Simulation summary

Compound	Space group	Case	Theory	E_vac − E_VBM [eV]	expt.
ZnSiP2 (11-20)	R3m, no. 160	3.8 Å film	PBE	5.83	-
WSeTe	-	two-dimensional (2D) nanosheet	HSE06	5.22	-
rock-salt AgCl (001)	Fm-3m, no. 225	10.9 Å film	HSE03	6.25	AgCl (Fm-3m): ionisation energy 6 eV (photoemission threshold)
stishovite (SiO2)	P4_2/mnm, no. 136	(100) surface plane, 12.7 Å film	r2SCAN+D3(BJ)	9.04	SiO2 (amorphous): ionisation energy 9.4 eV